First-principles data

r²SCAN+rVV10 gives the (100) Ag₇CuMg₈Sb₈ surface [F4̄3m, No. 216] a surface energy of 0.8 J/m2.
r²SCAN+rVV10 gives the (011) Ge₂Ir₃Te surface [Pnma, No. 62] a surface energy of 1.4 J/m2.